## aqueous-phase Ge–O bond cleavage by H2O in the Ge(OH)₃-OSiH₃ model cluster for the oxide of SiGe, extra explicit H2O: 3, medium: pure water, mechanism: associative
ωB97M-V/SMD//B3LYP-D4 results
remark: this method missed its lab check
G_rel of the reactant complex (RC) at 25 °C, with the infinitely separated reactants set to zero: 14.7 kJ/mol
ΔG‡(TS1) vs. separated reactants (Ge–O formation, 25 °C): 26.7 kJ/mol
ΔG of the first intermediate (adduct) vs. separated reactants at 25 °C: 26.1 kJ/mol
Gibbs free energy of the second intermediate (adduct) relative to the separated reactants at 25 °C: 51.8 kJ/mol
Gibbs free energy change for forming the third intermediate (adduct) from the isolated reactants at 25 °C: 44.3 kJ/mol
G(product complex) − G(separated reactants) at 25 °C: 23.9 kJ/mol

## amorphous In-Ga-Zn-O (In:Ga:Zn = 3:1:1), O atom (bonded to 1 In, 1 Ga and 2 Zn; 3.59 Å from the defect) at an O vacancy (charge +2; the missing O was bonded to 2 In and 1 Zn; nearest metals In at 2.6 Å, In at 2.6 Å, Zn at 2.9 Å, Ga at 3.1 Å and In at 3.5 Å)
r2SCAN results
remark: not checked against measurements; a learned potential made the glass; includes a lasting rearrangement of the glass; without the cell's charged background, about 0.2 eV higher per unit of positive charge; with the core hole its sign may differ
initial-state O 1s core-level binding energy shift relative to the O average in the defect-free film: 0.76 eV
initial-state O 1s core-level binding energy shift relative to the same atom in the defect-free structure: 0.29 eV

## a single Mo adatom on one layer of pseudomorphic Zn on Cu(111)
r²SCAN+rVV10 results
remark: functionals disagree on its spin; the added element's arrangement is assumed
minimum adatom–Zn distance at the TS of the lowest-barrier hop: 2.61 Å
transition-state height above the clean surface's topmost atom, for the lowest-barrier hop: 2.01 Å
net atomic charge from Bader analysis at the saddle of the easiest hop: 0.32 e
magnitude of the adatom's Hirshfeld magnetic moment (spin only) at the easiest hop's transition state: 4.12 μB

## InGaZnO₄ (amorphous), O atom (bonded to 2 Ga and 1 Zn; 3.32 Å from the defect) at an O vacancy holding one H (charge -1; as H on metal; the missing O was bonded to 2 In and 1 Ga; nearest metals In at 1.9 Å, In at 2.5 Å, Ga at 3.1 Å, Ga at 3.7 Å and Ga at 3.8 Å)
r2SCAN results
remark: such values missed their lab check; a learned potential made the glass; it may ionize in a larger cell; metals trap two of the electrons, and in HSE06 such forms are almost never as stable as charge +1; the sign means little, as η is near 1
oxygen-17 quadrupolar coupling C_Q: 5.01 MHz
asymmetry parameter η of the electric field gradient tensor: 0.97

## surface Si vacancy on Si-terminated HfSi₂(021) (C49 structure), lowest-energy displacement pattern found for the top atoms in the termination's own unit cell
PBEsol results
remark: not checked against measurements
300 °C effective formation energy referred to the bulk crystal at stoichiometry: 0.82 eV

## dissociation of adsorbed SiBr into adsorbed Br and Si on Mo(110)
harmonic transition-state theory on optB88-vdW//rev-vdW-DF2 results
remark: the same calculation in rev-vdW-DF2 missed its lab check on barriers; the saddle is mainly another motion than the bond's breaking
log10(kf/s⁻¹) at 200 °C: 9.6
log10(kf/s⁻¹) at 300 °C: 10.1
log10(kf/s⁻¹) at 400 °C: 10.4
log10 of the reverse rate coefficient in s⁻¹ per surface site at 300 °C, for unit coverages of the reacting species: 1.6

## BF3 adsorbed on W(110)
r²SCAN+rVV10//rev-vdW-DF2 results
remark: the same calculation in rev-vdW-DF2 missed its lab check
E_ads (negative if bound): -0.93 eV
formation energy w.r.t. HF(g) + BH₃(g) + H₂(g): -5.23 eV

## bare TiN(100), reaction Ru(tmm)(CO)3 → Ru(tmm)(CO)2* + CO* (Ru(tmm)(CO)3 = tricarbonyl(trimethylenemethane)ruthenium) at a full inhibitor layer of benzenethiol (bound by PhSH → C6H5S* + ½ H2; 2.8 per nm²), 1.78 nm² cell
rev-vdW-DF2//r²SCAN+rVV10 results
remark: not checked against measurements; a higher saddle may lie on the way; from a constrained structure, not a true saddle; other bonds change too
apparent barrier (transition state vs. separated reactants): 0.77 eV
shift of the transition-state energy by the inhibitor, inhibited less uninhibited surface, each at its best site: 1.07 eV

## bare (0001) face of beta-Si₃N₄, reacted SiH4 (split into SiH3 (on N and Si) and H (on Si)), surface concentration Γ = 0.67 nm⁻²
r²SCAN on r²SCAN+rVV10 geometries results
remark: the surface is metastable, as it has a lower form; other products may be lower
adsorbate-induced vacuum level shift relative to the adsorbate-free surface: -0.43 eV

## bare Ru(0001) surface, tetrakis(dimethylamido)titanium adsorbed on a full inhibitor layer of bis(dimethylamino)dimethylsilane (bound by SiMe2(NMe2)2 → SiC6H17N2* + ½ H2; 1.9 per nm²), 1.57 nm² surface unit cell
transition-state theory on r²SCAN+rVV10 results
remark: not checked against measurements; with estimated vibrations
log10(k_des/s⁻¹) for molecular desorption at 150 °C: 11.9

## dissociation of adsorbed C₂H₆ into adsorbed C₂H₅ and H on the Co/Si-terminated CoSi₂(110) surface
rev-vdW-DF2 results
remark: not checked against measurements
reaction energy with each species adsorbed separately: 0.07 eV

## gas-phase MoOF₄ + Al(CH₃)₃ ligand-exchange product complex before dissociation into MoO(CH₃)F₃ and Al(CH₃)₂F, multiplicity = 1
r²SCAN-D4//ωB97X-D3(BJ) (ωB97X-V for some structures) results
remark: not checked against measurements
H_rel (298 K, separated reactants as zero): -176.7 kJ/mol

## hydroxylated HfO₂ (monoclinic) (-111), 2.3 terminal + 2.3 bridging OH/nm^2, reaction O-H* + HfCp(NMe2)3 → O-Hf(NMe2)3* + CpH (first ligand exchange), surface cell area 1.31 nm²
ωB97M-V//r²SCAN+rVV10 results
remark: r2SCAN+rVV10 missed its lab check on barriers; a higher saddle may lie on the way; a lower path may exist
activation energy from the adsorbed state: 0.84 eV
apparent activation energy (TS relative to the separated reactants): -0.48 eV
backward barrier from the adsorbed products: 2.86 eV
effective energy barrier including the desorption step (largest climb from any state to any later state): 0.84 eV

## HCOOH on fluorinated α-Al₂O₃(0001), bridging F density 15.3 × 10¹⁴ cm⁻², adsorbed as the whole molecule, 0.73 per square nanometre
r²SCAN+rVV10 results
sum of the net atomic Bader charges over the adsorbate: 0.01 e
vacuum level shift upon adsorption: -0.07 eV

## OH-terminated amorphous SiO₂ (4.1 OH nm⁻²), band of the Si-O stretch of OH bonded to Si (mixed with the motion of the slab's own bonds; 3 modes per cell) at the reacting site before the step O-H* + SiMe3Cl → O-SiMe3* + HCl, 1.5 nm² supercell
PBEsol results
remark: such values missed their lab check in r2SCAN+rVV10; one small patch, and a learned potential made the glass
mean harmonic wavenumber weighted by IR intensity: 941 cm-1

## amorphous In-Ga-Zn-O (In:Ga:Zn = 10:1:1), In atom (bonded to 5 O; 3.20 Å from the defect) at an O vacancy holding one H (charge +1; as H on metal; the missing O was bonded to 2 In and 1 Ga; nearest metals Ga at 2.0 Å, In at 2.4 Å, In at 2.7 Å, In at 3.1 Å and In at 3.3 Å)
LAK on r²SCAN geometries results
remark: such values missed their lab check, which had only other elements; a learned potential made the glass
¹¹⁵In C_Q: -283 MHz